According to r²SCAN, ZrTiVCrGe2 in P21/m has a cell volume per atom of 16.1 Å3/atom.

According to r2SCAN+rVV10, MoTlAsS in R3m has a calculated density of 8.30 g cm⁻³, an energy relative to the most stable decomposition products of 53 meV/atom, an E_coh per atom of 4.06 eV atom⁻¹ and an electronic density of states at the Fermi level N(E_F) of 0.39 per eV per atom.

At the r²SCAN level, OsGaAl in Fdd2 shows a magnetization M of 0.00 μB/atom.

At the r²SCAN level, CoAlB in Pmmm shows a cell volume per atom of 9.7 Å3/atom.

At the r²SCAN level, Ti2Fe2CuSb2 in R3m shows a maximum local moment m_max of 1.90 μ_B, a J_s of 0.00 T and an absolute value of the spin polarization at E_F of 0.00 %.

At the r²SCAN level, ordered MnGe0.5Si0.5 in P21 shows a calculated density of 6.92 g cm⁻³, an energy relative to the most stable decomposition products of 112 meV/atom, an E_coh per atom of 3.92 eV atom⁻¹ and an electronic density of states at the Fermi level N(E_F) of 0.35 per eV per atom.

At the r²SCAN level, HoNiPb5 in I4/mcm (remark: 4f levels left out) shows a calculated bandgap energy of 0.00 eV.

At the r²SCAN level, CsPbSn in I-42m shows a calculated density of 5.25 g cm⁻³, an energy relative to the most stable decomposition products of 118 meV/atom and an E_coh per atom of 2.45 eV atom⁻¹.

At the r²SCAN level, Nd2Zr3N3 in P21/c (remark: 4f moments left out) shows a magnetization M of 0.00 μB/atom.

According to r²SCAN, the (010) surface of KTlBiF6 in Pmmm has a surface energy σ of 0.23 J/m2.

According to r2SCAN+U, Cu3NiO6 in R-3m has a calculated density of 4.23 g cm⁻³ and an electronic density of states at the Fermi level N(E_F) of 0.21 per eV per atom.

According to r²SCAN, SnPO3Cl3 in P-1 has a cell volume per atom of 27.3 Å3/atom.

At the r2SCAN+rVV10 level, PbAu2O5 in Cmcm shows a calculated density of 10.29 g cm⁻³, an energy relative to the most stable decomposition products of 168 meV/atom, an E_coh per atom of 3.51 eV atom⁻¹ and an electronic density of states at the Fermi level N(E_F) of 0.20 per eV per atom.

At the r2SCAN+rVV10 level, LiAl2SbO6 in Pmn21 (NM calculation) shows a calculated density of 4.82 g cm⁻³ and an E_coh per atom of 5.49 eV atom⁻¹.

According to r²SCAN, Mg2CrAu in P4/mmm has a cell volume per atom of 17.8 Å3/atom.

According to r2SCAN+rVV10, LiTlS2 in P-3m1 has a magnetization M of 0.00 μB/atom.